First-principles data

HSE run on Cd2ZnS2Te [P3m1, No. 156] finished: θD from elastic constants = 220.1 K